Computed values

When a La₂Zr₃Zn₂(112̄0) slab in R3m, no. 160 (12.7 Å film) is calculated with vdW-DF-cx, the density of states within about 0.2 eV of the Fermi level is 1.040 states/eV per atom.
When HgBiAs in R3m is calculated with r²SCAN, the density of states within about 0.2 eV of the Fermi level is 0.285 states/eV per atom and the mean Fermi velocity is 8.044 10⁵ m/s.
We ran rMS-RPBEl on PtAg₂Cu₃ in Pmmm, no. 47 and found that its density of states within about 0.2 eV of the Fermi level is 0.314 states/eV per atom.
When a Fe₃PtNi₂(100) slab in Cmmm, no. 65 (3.6 Å film) is calculated with LDA, the density of states within about 0.2 eV of the Fermi level is 0.960 states/eV per atom, the spin polarisation near the Fermi level is -61.96 % and the largest spin moment on one atom is 3.015 μB.
When a VCr(010) slab in Cmmm, no. 65 (4.1 Å film) is calculated with LDA (VWN), the density of states within about 0.2 eV of the Fermi level is 1.624 states/eV per atom.
We ran HSE06 on an YPd₂Ga(100) slab in Pnma, no. 62 (7.3 Å film) (remark: doubtful) and found that its density of states within about 0.2 eV of the Fermi level is 0.521 states/eV per atom.
We ran r²SCAN on the (010) surface of La3Co2Ga3 in C2/m (6.5 Å film) and found that its density of states within about 0.2 eV of the Fermi level is 0.747 states/eV per atom.
We ran GGA-PBEsol on TaMoSi in P-62m and found that its density of states within about 0.2 eV of the Fermi level is 0.355 states/eV per atom, its shear modulus (Hill average) is 128.1 GPa, its Young's modulus (Hill average) is 327.2 GPa, its elastic constant C11 is 411.8 GPa, its elastic constant C12 is 164.9 GPa and its elastic constant C13 is 175.7 GPa.
We ran LDA on a (110) film of RuB2 (about 7 Å thick, with Al for the outermost B) and found that its density of states within about 0.2 eV of the Fermi level is 0.215 states/eV per atom.
When a Ti₂Co₂In(101) slab in P4/mbm, no. 127 (10.7 Å film) is calculated with GGA-PBEsol, the density of states within about 0.2 eV of the Fermi level is 0.895 states/eV per atom.
We ran HSE06 on an Ag₃CuIn₃(0001) slab in P6₃/mmc, no. 194 (11.2 Å film) and found that its density of states within about 0.2 eV of the Fermi level is 0.330 states/eV per atom.
We ran HSE06 on a BaPtZnIn(112̄0) slab in R3m, no. 160 (9.0 Å film) (remark: doubtful) and found that its density of states within about 0.2 eV of the Fermi level is 0.498 states/eV per atom.